DD-PBE0 on HSE06 geometries predicts that the Cᵢ defect in AlN (charge 0, spin 1, about Cs symmetry, nucleus: Al with 3 N at 1.86 to 1.87 Å and 1 C at 1.91 Å, 1.91 Å from the atom with the most spin, mean of 2 alike) (remark: the ground state is unsure; the isotropic part lacks core polarization) has a ²⁷Al isotropic hyperfine coupling constant of 77.8 MHz and an axial part b of the aluminum-27 hyperfine interaction (A∥ = A_iso + 2b) of 8.10 MHz.

PBEsol on HSE06 geometries predicts that the Fe_Al defect in alpha-Al₂O₃ (space group R-3c, No. 167) (charge +1, spin 1, about C1 symmetry, nucleus: Al with 6 O at 1.84 to 1.99 Å, 2.81 Å from the atom with the most spin) (remark: the isotropic part lacks core polarization) has a ²⁷Al isotropic hyperfine coupling constant of 7.00 MHz and an axial part b of the aluminum-27 hyperfine interaction (A∥ = A_iso + 2b) of 1.19 MHz.